DFT results

At the r2SCAN+SOC level, TaNb$_{8}$(100) [#139] (4.9 Å film) shows a vacuum work function of 3.58 eV. At the DFT-PBEsol level, La$_{3}$RhAg$_{2}$In$_{3}$(10-10) [#189] (19.5 Å film) shows a vacuum work function of 2.85 eV. According to BEEF-vdW, Ta$_{5}$W(010) [#65] (6.9 Å film) has a vacuum work function of 4.98 eV. At the r2SCAN+SOC level, MgTaIrZn(110) [#216] (8.9 Å film) shows a vacuum work function of 4.36 eV. According to DFT-r2SCAN, the (010) surface of NiCu5Al4 [Cm] (4.1 Å film) has a vacuum work function of 4.64 eV. At the DFT-HSE06 level, Sr$_{2}$Pd$_{2}$In$_{3}$(001) [#12] (20.9 Å film) shows a vacuum work function of 3.62 eV. According to mBEEF, the (110) surface of MgZrPdCu [F-43m] (11.3 Å film) has a vacuum work function of 3.78 eV. According to DFT-HSE06, CaMnAsH(100) [#129] (7.6 Å film) (remark: doubtful) has a vacuum work function of 3.45 eV. At the DFT-PBEsol level, RhO$_{2}$(001) [#205] (14.4 Å film) shows a vacuum work function of 5.68 eV. At the DFT-PBEsol level, MgPdGa(10-10) [#189] (21.3 Å film) shows a vacuum work function of 4.31 eV. At the HISS level, a film with its surfaces parallel to the (311) planes of IrSn$_{2}$ (about 8 Å thick, with Ga for the outermost Sn) shows a vacuum work function of 4.71 eV. At the DFT-HSE06 level, La$_{3}$Zn$_{2}$Ga(100) [#65] (10.5 Å film) shows a vacuum work function of 2.91 eV. At the r2SCAN+SOC level, the (10-10) surface of Hf6VAs2 [P-62m] (6.4 Å film) shows a vacuum work function of 3.78 eV. According to r2SCAN+rVV10, Zr$_{4}$CoGa(101) [#124] (8.3 Å film) has a vacuum work function of 3.69 eV. According to DFT-HSE06, MoIr$_{5}$Al$_{4}$(101) [#123] (8.6 Å film) has a vacuum work function of 3.91 eV. At the DFT-PBEsol level, LaSnO(100) [#129] (4.0 Å film) shows a vacuum work function of 3.32 eV. At the DFT-PBEsol level, SmScSi(100) [#139] (8.5 Å film) shows a vacuum work function of 2.92 eV. According to DFT (LDA), the (100) surface of Ti4Fe [I4/m] (10.6 Å film) has a vacuum work function of 3.72 eV. At the AM05 level, Pd$_{2}$AgSb(110) [#225] (6.8 Å film) shows a vacuum work function of 4.59 eV. At the DFT-HSE06 level, the (100) surface of CoNi4Si10 [I4/m] (8.5 Å film) shows a vacuum work function of 4.91 eV. According to optB88-vdW, the (001) surface of Ca2W2N5 [C2/m] (11.4 Å film) has a vacuum work function of 3.08 eV. According to DFT-HSE06, ScPd$_{4}$Au$_{5}$(001) [#2] (6.1 Å film) has a vacuum work function of 4.98 eV. According to HSE03, SrNiSi$_{2}$(11-20) [#160] (5.8 Å film) has a vacuum work function of 3.36 eV. According to AM05, BaPt$_{2}$Zn$_{2}$(100) [#139] (6.5 Å film) has a vacuum work function of 2.92 eV.